We ran RPBE ΔSCF on r²SCAN+rVV10 geometries on a C atom (bonded to 3 H and C; 3.3 Å above the adsorbate-free surface's top heavy atom; one of 3 alike) of intact adsorbed Si(OEt)4 on clean RuAl(110) slab (coverage 1.00 per nm²) (remark: not checked against measurements; at best metastable, as a reacted form is lower) and found that its core-level C 1s binding-energy shift (relative to C bonded to 3 H and C in gaseous Si(OEt)4, after adding the adsorbate-free surface's work function) is -1.00 eV.
When a C atom (bonded to 1 H at 1.08 Å and 3 Si at 1.86 to 1.87 Å; bonded to the added H; 3.9 Å into the 4H-SiC from the interface at the Si face (0001) of 4H-SiC) at a Si vacancy with added 4 H (charge 0; 3.2 Å into the 4H-SiC from the interface at the Si face (0001) of 4H-SiC) in a stack of SiO2 on the polar faces of 4H-SiC is calculated with r²SCAN ΔSCF on HSE06 geometries (remark: atoms' shifts narrowly missed their lab check; one small model of the interface), the core-level C 1s binding-energy shift (relative to the mean line inside the 4H-SiC without the defect) is 0.03 eV.
We ran HSE06 ΔSCF on r²SCAN+rVV10 geometries on a C atom (in C9H16HfN2; bonded to 3 H and N; one of 3 alike) of the adsorbed product of the step O-Hf(C5H5)(NMe2)2* + H → O-Hf(C5H5)(NMe2)(NMeCH2)* + H2 (earlier: HfCp(NMe2)3 binds at O-H and loses NMe2 as HNMe2) on (101)-oriented α-cristobalite SiO2 with a single-silanol surface concentration of 4.9 × 10¹⁴ cm⁻² (coverage 0.61 per nm²) (remark: not checked against measurements; the product may have lower forms) and found that its core-level C 1s binding-energy shift (relative to C bonded to 3 H and N in gaseous HfCp(NMe2)3) is 0.37 eV.
We ran r²SCAN ΔSCF on r²SCAN+rVV10 geometries on a C atom (bonded to 2 H, C and Ru) of intact adsorbed (2,4-dimethylpentadienyl)(ethylcyclopentadienyl)ruthenium on Ru(0001), with a quarter layer of O in hcp hollows (2×2) (coverage 0.99 per nm²) (remark: not checked against measurements) and found that its core-level C 1s binding-energy shift (relative to C bonded to 2 H, C and Ru in gaseous Ru(EtCp)(dmpd), after adding the adsorbate-free surface's work function) is 0.08 eV, its initial-state part of the C 1s shift (relative to C bonded to 2 H, C and Ru in gaseous Ru(EtCp)(dmpd), after adding the adsorbate-free surface's work function) is 1.93 eV and its final-state (screening) part of the C 1s shift (relative to C bonded to 2 H, C and Ru in gaseous Ru(EtCp)(dmpd), after adding the adsorbate-free surface's work function) is -1.85 eV.
When a C atom (bonded to 3 H and Si; one of 3 alike) of intact adsorbed SiMe3(NMe2) on clean TiN(100) slab (coverage 0.86 per nm²) is calculated with r²SCAN ΔSCF on r²SCAN+rVV10 geometries (remark: not checked against measurements; the hole is probably overscreened in this small cell), the core-level C 1s binding-energy shift (relative to C bonded to 3 H and Si in gaseous SiMe3(NMe2), after adding the adsorbate-free surface's work function) is -1.26 eV and the final-state (screening) part of the C 1s shift (relative to C bonded to 3 H and Si in gaseous SiMe3(NMe2), after adding the adsorbate-free surface's work function) is -2.14 eV.
When a C atom (bonded to O and Ir of the surface) of reacted CF (split into CO (with O from the slab, on Ir) and F (on Ir)) on Ir(111), with a quarter layer of O in fcc hollows (2×2) (coverage 0.98 per nm²) is calculated with r²SCAN ΔSCF on r²SCAN+rVV10 geometries (remark: not checked against measurements; other products may be lower), the core-level C 1s binding-energy shift (relative to C bonded to 4 H in gaseous CH4, after adding the adsorbate-free surface's work function) is 0.89 eV, the initial-state part of the C 1s shift (relative to C bonded to 4 H in gaseous CH4, after adding the adsorbate-free surface's work function) is 4.75 eV and the final-state (screening) part of the C 1s shift (relative to C bonded to 4 H in gaseous CH4, after adding the adsorbate-free surface's work function) is -3.86 eV.
We ran PBEsol ΔSCF on r²SCAN+rVV10 geometries on a C atom (in C3H5O2; bonded to 3 H and C) of reacted EtCOOH (split into C3H5O2 (on Ta) and H (on Ta)) on bare cubic TaN(100), distorted (coverage 0.65 per nm²) (remark: not checked against measurements; the thin slab distorts; the surface is metastable, as it has a lower form; the slab is probably too thin, so it may be 0.4 eV off; other products may be lower; the hole is probably overscreened in this small cell; a charge-transfer final state, so the main line may lie higher) and found that its core-level C 1s binding-energy shift (relative to C bonded to 3 H and C in gaseous EtCOOH, after adding the adsorbate-free surface's work function) is -1.28 eV.
We ran r²SCAN ΔSCF on r²SCAN+rVV10 geometries on a C atom (bonded to 3 H and C) of intact adsorbed EtSH on HfO2(-111) (monoclinic, clean surface) (coverage 0.76 per nm²) (remark: not checked against measurements; at best metastable, as a reacted form is lower) and found that its core-level C 1s binding-energy shift (relative to C bonded to 3 H and C in gaseous EtSH) is -0.68 eV, its initial-state part of the C 1s shift (relative to C bonded to 3 H and C in gaseous EtSH) is 0.44 eV and its final-state (screening) part of the C 1s shift (relative to C bonded to 3 H and C in gaseous EtSH) is -1.12 eV.
We ran r²SCAN ΔSCF on C on O's site in hexagonal La2O3 [P-3m1] (charge -2, on the O site with 6 La at 2.73 Å, atom: C with 6 La at 2.67 to 2.69 Å and 6 O at 3.24 to 3.25 Å, part of the defect) (remark: such values missed their lab check) and found that its core-level C 1s binding-energy shift (relative to C on La's site at charge +1) is -10.17 eV, its initial-state part of the C 1s shift (relative to C on La's site at charge +1) is -7.92 eV and its final-state (screening) part of the C 1s shift (relative to C on La's site at charge +1) is -2.25 eV.
We ran HSE06 ΔSCF on r²SCAN+rVV10 geometries on a C atom (in C5HF6O2; bonded to H and 2 C) of reacted hexafluoroacetylacetone (enol) (split into C5HF6O2 (on Ga) and H (on O)) on amorphous InGaZnO4 with 6.9 OH per nm² (coverage 0.86 per nm²) (remark: not checked against measurements; one small patch, and a learned potential made the glass; the surface is metastable, as it has a lower form; other products may be lower; less sure, as electrons probably drifted into a level that the hole pulls down) and found that its core-level C 1s binding-energy shift (relative to C bonded to H and 2 C in gaseous Hhfac) is -1.62 eV.
When a C atom (in C2H4O2; bonded to 2 O and C, and to Si of the surface) of reacted acetic acid (inserted into a surface Si-Si bond) on Si(100)-(2×1), with one NH2 and one H on each dimer, and every NH2 on the same side of the row (coverage 0.85 per nm²) is calculated with PBEsol ΔSCF on r²SCAN+rVV10 geometries (remark: not checked against measurements; other products may be lower), the core-level C 1s binding-energy shift (relative to C bonded to 2 O and C in gaseous AcOH) is -3.80 eV.
We ran RPBE ΔSCF on r²SCAN+rVV10 geometries on a C atom (in C5H5; bonded to H and 2 C, and to Co of the surface; one of 5 alike) of reacted MgCp2 (split into C5H5Mg (on Co) and C5H5 (on Co)) on bare Co(0001) (coverage 1.19 per nm²) (remark: not checked against measurements; other products may be lower) and found that its core-level C 1s binding-energy shift (relative to C bonded to H, 2 C and Mg in gaseous MgCp2, after adding the adsorbate-free surface's work function) is -1.10 eV.